Task: estimate the ωB97M-V//ωB97X-D3(BJ) result for the gas-phase dissociation C2HCl3⁻ → CHClCCl⁻ (as loosely held pieces) + Cl (parent molecule: trichloroethylene) (remark: not checked against measurements).
Answer: dissociation energy at 0 K 1.32 eV

Q: What does HSE give for an O vacancy near the interface of orthorhombic Hf0.5Zr0.5O2(100) on amorphous SiO2 (5.8 Å from interface 2 in a-SiO2, coordinated by 2 Si) (remark: one site in one model)?
A: The net spin moment (charge state 0) is 0.00 μB and the shortest distance across the vacancy, Si-Si (charge state 0) is 2.33 Å.